First-principles data

Q: What does DFT (r2SCAN) give for a (101) slab of Sc2Ni3Si4 (space group Cmce) (spin-paired calculation)?
A: The E_vac − E_F is 4.27 eV.

Q: What does DFT (r2SCAN) give for a (10-14) slab of Ta2Cr2C3 (space group R-3m)?
A: The E_vac − E_F is 3.76 eV.

Q: What does DFT (r2SCAN) give for a (110) slab of HfZr2Rh3 (space group Immm)?
A: The E_vac − E_F is 3.86 eV.

Q: What does DFT (r2SCAN) give for a (110) slab of FeAl6 (space group Cmcm) (spin-paired calculation)?
A: The E_vac − E_F is 4.49 eV.

Q: What does DFT (r2SCAN) give for a (211) slab of Cr3Si-type Mo3Sn?
A: The E_vac − E_F is 4.30 eV.

Q: What does DFT (r2SCAN) give for the (010) surface of Ti5ON4 (space group Immm)?
A: The E_vac − E_F is 2.61 eV.

Task: estimate the DFT (r2SCAN) result for a (01-12) slab of YNi3 (space group R-3m).
Answer: E_vac − E_F 3.68 eV

Task: estimate the DFT (r2SCAN) result for the (10-17) surface of YHfN2 (space group R-3m).
Answer: E_vac − E_F 2.59 eV

Q: What does DFT (r2SCAN) give for a (110) slab of Ti3SbN (space group Pm-3m)?
A: The E_vac − E_F is 3.16 eV.

Q: What does DFT (r2SCAN) give for a (20-1) slab of Fe7Ni3 (space group C2/m)?
A: The E_vac − E_F is 4.41 eV.

Q: What does DFT (r2SCAN) give for a (023) slab of V4GaC2 (space group Cmcm)?
A: The E_vac − E_F is 4.15 eV.

Task: estimate the DFT (r2SCAN) result for the (112) surface of Ta4NiGa (space group P4/mcc) (no spin).
Answer: E_vac − E_F 4.30 eV

Q: What does DFT (r2SCAN) give for a (001) slab of FeSbTe (space group P2_1/c)?
A: The E_vac − E_F is 4.67 eV.

Q: What does DFT (r2SCAN) give for the (001) surface of ReCoBe (space group Imma)?
A: The E_vac − E_F is 4.69 eV.

Task: estimate the DFT (r2SCAN) result for a (100) slab of Gd3Co2Ge4 (space group C2/m).
Answer: E_vac − E_F 2.85 eV

Task: estimate the DFT (r2SCAN) result for a (211) slab of SrAu3Ga4 (space group P4/mmm).
Answer: E_vac − E_F 3.63 eV